Calculated properties

Calculations on the (110) surface plane of cubic IrVNbTi (F-43m, cubic) (6.5 Å thick layer) with HSE12s yield a DOS near E$_F$ (about ±0.2 eV) of 0.651 states/eV per atom.
Calculations on a neutral Si vacancy (V$_{\mathrm{Si}}$) (8-fold site) in tetragonal Rh$_4$SrSi$_3$ (P4/mmm, tetragonal) (32-atom cell, μ$_i$ = μ$_i$(pure element)) with SevenNet-l3i5 (machine-learned potential) yield an E$_f$ of 4.42 eV.
With revTPSS, we obtain for tetragonal Al$_3$Ru$_6$Nb$_2$Ti (I4/mmm, tetragonal) a DOS near E$_F$ (about ±0.4 eV) of 0.507 states/eV per atom.
With HSE06, we obtain for the (110) surface plane of monoclinic V$_2$Ga$_2$O$_7$ (C2/m, monoclinic) (9.7 Å thick layer) an ionization potential of 5.27 eV.